Calculated properties

amorphous SiO2 with 4.1 OH per nm², Si atom (in ClSi; bonded to Cl, and to 3 O of the surface) of the adsorbed product of the step O-H* + (O)2SiCl2* → (O)3SiCl* + HCl (earlier: SiCl4 binds at O-H and loses Cl as HCl, then the grafted group loses Cl as HCl to another O-H), coverage 0.69 per nm²; HSE06 ΔSCF on r2SCAN+rVV10 geometries (remark: not checked against measurements; one small patch, and a learned potential made the glass; the surface is metastable, as it has a lower form; the product may have lower forms); silicon 2p3/2 core-electron binding energy shift (ΔCEBE) from Si bonded to 4 Cl in gaseous SiCl4: -1.02 eV